DFT results

r2SCAN run on Sn5Ge2Si3 (space group R3m), at 2 GPa (remark: without LO-TO splitting) finished: highest Γ-point phonon frequency = 370 cm^-1